- Ti diffusion along the Σ7 (0001) twist grain boundary in hcp Ru: PBEsol (remark: the same calculation in r2SCAN missed its lab check) migration energy of the Ti–vacancy pair on Ru sites along [3-1-20] 2.14 eV, migration energy of the Ti–vacancy pair on Ru sites along [-15-40] 2.14 eV
- reaction ScCp2Cl* → ScCp2* + Cl* on Al/Sc-terminated Al3Sc(111) precovered with 6.9 CH3 per nm², simulation cell of 2.03 nm² in the surface plane: harmonic transition-state theory on optB88-vdW//rev-vdW-DF2 (remark: the same calculation in rev-vdW-DF2 missed its lab check on clean surfaces' barriers; may be too fast, as any rise to the separated fragments isn't counted) log10 of the forward rate constant in s⁻¹ at 200 °C 0.8, log10 of the forward rate constant in s⁻¹ at 300 °C 2.8, log10 of the forward rate constant in s⁻¹ at 400 °C 4.3, log₁₀ of the reaction probability per gas-surface collision at 300 °C, without blocking by the layer -6.8
- Si (Fd-3m) with V on 3.12% of the Si sites (1.5×10²¹ cm⁻³), periodic array of neutral dopants, at the undoped r2SCAN lattice, no spin-orbit coupling: TASK on r2SCAN geometries (remark: not checked against measurements; its carriers are neither clearly free nor bound) net magnetisation per impurity atom 3 μB, local spin moment m_V 2.52 μB, spin moment on the atoms adjacent to V -0.11 μB
- otherwise unpassivated InN(10-10) surface, reaction In(CH3)2* + H* → InCH3* + CH4(g) (elimination from an adsorbed fragment; the group's CH3 leaves with the other site's H) at two bonded surface atoms (In-H and N-In(CH3)2), 1.61 nm² slab cell: HSE06-D3(BJ)//r2SCAN+rVV10 (remark: not checked against measurements; the initial surface has a lower form; the surface rearranged as it relaxed) ΔE_rxn (separated products) 0.08 eV, ΔE_rxn (adsorbed products, before desorption) -0.21 eV
- AlN, Pt(i), uncharged defects at 1E20/cm3, mean over crystal directions: HSE06 (partly with r2SCAN force constants) + T-matrix and Boltzmann transport (remark: the same calculation in r2SCAN missed its lab check) phononic thermal conductivity kph at 200 K 88.3 W m-1 K-1, phononic thermal conductivity kph at 400 K 68.0 W m-1 K-1, phononic thermal conductivity kph at 600 K 54.7 W m-1 K-1
- a shorted capacitor of polar (Pca21) ZrO2 (001) between Ti-ended TiN(111) electrodes, 8 cation planes thick, rock-salt TiN strained to fit the film, abrupt single-domain model, polarization counted from cubic fluorite, with 1 O removed for each outermost cation at its top interface: r2SCAN+rVV10 (remark: not checked against measurements; a band edge is near the Fermi level in r2SCAN+rVV10, so carriers may spill into the film; electrons in the film probably pin an interface's barrier; such voltages were far off in lab checks, mostly with the wrong sign) Vbi at D = 0 (top electron barrier minus bottom) 0.10 V
- freestanding (100)-oriented ZrO2 thin film 3 cation layers thick, cut from the ferroelectric orthorhombic Pca2_1 phase, uncapped clean surfaces, c-axis polar: r2SCAN+rVV10 (remark: not checked against measurements; it may have no barrier to the lower form; only metastable) polar displacement at the film centre normalised to bulk, projected on the bulk polarisation direction 53 %, magnitude of the in-plane cation–anion polar displacement at the film center 0.153 Å, magnitude of the out-of-plane cation–anion polar displacement at the film center 0.024 Å
- adsorbate-free W (110) facet, C atom (bonded to 2 H and 2 C) of intact adsorbed butanal, surface coverage 0.88 nm⁻²: r2SCAN+rVV10 minimum bond distance r_min(C–H) 1.09 Å, C-H bond length (max) 1.10 Å, smallest bonded C–C distance 1.52 Å, longest C–C bond 1.53 Å, perpendicular height above the outermost heavy atom of the adsorbate-free substrate 3.6 Å
- In-Zn-O in the amorphous phase (In:Zn at. ratio 5:1), In atom (bonded to 5 O; to 6 O without the defect; 3.43 Å from the defect) at an O vacancy (charge +2; the missing O was bonded to 4 In; nearest metals In at 2.3 Å, In at 2.7 Å, In at 2.7 Å, In at 2.8 Å and In at 3.4 Å): r2SCAN (remark: not checked against measurements; a learned potential made the glass; without the cell's charged background, about 0.2 eV higher per unit of positive charge; with the core hole its sign may differ) In 1s binding energy shift without final-state effects, relative to the In average in the defect-free film 0.28 eV, initial-state ΔBE(In 1s) vs. the same atom without the defect 0.12 eV
- gas-phase dissociative ionization e⁻ + Ti(NMe2)2(OH)2 → Ti(NMe2)(OH)2 + NMe2⁺ (rearranged) + 2 e⁻: B2GP-PLYP-D3(BJ)//ωB97X-D3(BJ) (remark: not checked against measurements) Eth (thermochemical, 0 K) 8.98 eV
- fluorinated ZnO(10-10) (wurtzite) with F at 11.9 per nm², surface Zn atom (bonded to O and 2 F, and to N of the adsorbate; 0.2 Å below the adsorbate-free surface's top heavy atom) beside intact adsorbed SiMe2(NMe2)2, surface coverage 0.75 nm⁻²: PBEsol ΔSCF on r2SCAN+rVV10 geometries (remark: its lab check passed, but had no case like this; the surface is metastable, as it has a lower form; its calibration, in a metal, may not carry over; a bond of the surface opens) BE(Zn 2p3/2) relative to E_vac of the surface prior to adsorption (single-line experimental calibration) 1027.62 eV
- In-Ga-O in the amorphous phase (In:Ga at. ratio 3:1), O atom (bonded to 3 In and 1 Ga at 1.89 to 2.25 Å), pristine, quenched model 5: HSE06 on r2SCAN geometries (remark: such values missed their lab check; a learned potential made the glass) nuclear quadrupole coupling constant C_Q of ¹⁷O 1.17 MHz
- a single Mn adatom on Rh(110): transition-state theory on RPBE with PBEsol's prefactor (remark: the same calculation in r2SCAN+rVV10 missed its lab check on barriers; the prefactor is assumed, and may be tenfold off) Γex per path for adatom exchange with a surface atom at 25 °C 7.7 s⁻¹, Γex per path for adatom exchange with a surface atom at 100 °C 1600 s⁻¹, Γex per path for adatom exchange with a surface atom at 250 °C 670000 s⁻¹, Γex per path for adatom exchange with a surface atom at 400 °C 1.9e+07 s⁻¹
- non-crystalline In2O3, In atom (bonded to 6 O; 3.18 Å from the defect) at interstitial H (charge -1; as a hydroxyl; nearest metals In at 2.7 Å, In at 2.8 Å, In at 2.9 Å, In at 3.2 Å and In at 3.7 Å): HSE06 on r2SCAN geometries (remark: such values missed their lab check, which had only other elements; a learned potential made the glass; metals trap two of the electrons, and in HSE06 such forms are almost never as stable as charge +1) C_Q(¹¹⁵In) 184 MHz
- trigonal YOF, Li(Y): r2SCAN with HSE06 band edges zero-phonon energy for electron capture at a centre of charge 0 4.58 eV
- Ag [Fm-3m, cubic], freestanding 0.71-nm-thick (111)-oriented thin film, thickness: 3 atomic layers, adsorbate: Cl (ordered, top side only), coverage: 6.9 atoms/nm²: r2SCAN DOS at EF per conductor atom 0.441 states/(eV atom)
- monoclinic-phase HfO2(-111) without adsorbates, recoil ejection of Hf from the surface, kicked atom Hf (6 Hf-O bonds to the surface, height 0.91 Å below the highest atom), launched at 50° to the outward surface normal, azimuth random among open directions, cell area 1.31 nm², 0 K: r2SCAN+rVV10 on r2SCAN geometries (remark: not checked against measurements) energy required to fully detach neutral Hf without re-optimisation of any atomic positions 24.94 eV
- TiN [Fm-3m, cubic], cleavage along a (100) plane doped with Pt at Ti sites, Pt sheet, 2.79 per nm² or 1 per 4 primitive cells of the plane, charge-balanced cell, separation between atomic planes 2.12 Å apart, outermost atoms Ti and N on either side: r2SCAN+rVV10 on r2SCAN geometries (remark: not checked against measurements) relaxed ΔW_sep per Pt atom (bulk-to-surface E_seg, negative if embrittling) -2.05 eV, relative change in relaxed W_sep vs. the pure crystal -25.7 %, relaxed cleavage energy (sum over both faces) 2.66 J m-2
- bare Mo(110), C atom (bonded to O and 2 C, and to Mo of the surface; one of 2 alike) of intact adsorbed 2,2,6,6-tetramethyl-3,5-heptanedione (enol), coverage 0.65 per nm²: r2SCAN on r2SCAN+rVV10 geometries net Bader charge of the carbon atom in the ground state 0.28 e, net Bader charge of the core-ionized carbon atom, core-hole charge included -0.62 e, Bader electron gain ΔN of the adsorbate in response to core ionization (overestimates the transferred charge) 0.85, spread of the C 1s initial-state shifts across like atoms (highest minus lowest) 0.17 eV
- alpha-Al2O3 [R-3c, rhombohedral], La(Al)-Zn(Al) associate, charge -1, atom: O with 2 Al at 1.78 to 1.88 Å, 1 Zn at 2.07 Å and 1 La at 2.12 Å, 2.1 Å from the defect: r2SCAN ΔSCF (remark: such values missed their lab check) binding-energy shift of the O 1s photoemission peak from its position in the defect-free material -1.51 eV, initial-state O 1s binding-energy shift with respect to the pristine crystal -1.19 eV, core-hole screening component of the oxygen 1s XPS chemical shift vs. the defect-free crystal -0.32 eV
- TiO2 [I4_1/amd, tetragonal], anatase structure, shear on the (010) plane along [100], all other stress components relaxed: RPBE (remark: not checked against measurements; in r2SCAN an instability sets in before the peak) engineering shear strain at peak shear stress 35 %
- Si(100)-(2×1) surface made up of H–Si–Si–OH dimers with all OH groups on one side of the row, band of the rock of CH3 bonded to C (mixed with the C-C stretch of CH3 bonded to C; N-C stretch of CH2 bonded to C and N; the 2nd highest in wavenumber of 3 such; one mode per cell) at the reacting site after the step O-H* + Hf(NEtMe)4 → O-Hf(NEtMe)3* + HNEtMe, lateral cell size 1.2 nm²: r2SCAN+rVV10 (remark: not checked against measurements; the product may have lower forms) infrared intensity I⊥ (per cell, field perpendicular to the surface plane) 19 km/mol
- low-cristobalite SiO2(101) (single-silanol coverage: 4.9 nm⁻²), band of the torsion of OH bonded to Si (one mode per cell) at the reacting site before the step Hf-O-H* + SiMe3(NMe2) → Hf-O-SiMe3* + HNMe2 (earlier: HfCl4 binds at O-H and loses Cl as HCl, then H2O replaces the grafted group's Cl with OH, releasing HCl (three times)), lateral cell size 1.6 nm²: PBEsol (remark: not checked against measurements; rough, from few k-points) IR band intensity per simulation cell (sum over both field directions parallel to the surface) 150 km/mol
- adsorbate-free Pd (111) facet, surface Pd atom (bonded to 9 Pd, and to S of the adsorbate; 0.1 Å above the adsorbate-free surface's top heavy atom; one of 2 alike) beside intact adsorbed EtSH, surface coverage 0.95 nm⁻²: PBEsol ΔSCF on r2SCAN+rVV10 geometries (remark: its lab check passed, but had no case like this) Pd 3d5/2 core-level binding energy relative to EF (calibrated against one experimental peak) 335.31 eV, Pd 3d5/2 chemical shift referenced to the substrate's own Pd 3d5/2 line 0.23 eV